First-principles data

At the HSE06 level, the Ga_Si–C_O center in alpha-quartz O2Si (charge 0, spin 1/2, about C1 symmetry, nucleus: Ga with 2 O at 1.75 to 1.77 Å and 1 C at 1.89 Å, part of the defect, 1.89 Å from the atom with the most spin) (remark: the isotropic part lacks core polarization) shows a ⁶⁹Ga A-tensor eigenvalue of least magnitude of -235 MHz, a ⁶⁹Ga principal hyperfine coupling constant (second largest in magnitude) of -247 MHz and a largest-magnitude principal value of the ⁶⁹Ga hyperfine tensor of -258 MHz.

At the r2SCAN on HSE06 geometries level, the F_i–F_i center in GaInO4Zn [No. 10] (Ga and Zn ordered in rows, charge -1, spin 1/2, about Cs symmetry, nucleus: Ga with 1 F at 1.89 Å and 5 O at 1.91 to 2.11 Å, 1.91 Å from the atom with the most spin, mean of 2 alike) (remark: this charge is never the stable one) shows an e²qQ/h for ⁶⁹Ga of -23.4 MHz and a Voronoi spin population of the atom of -0.007 electrons.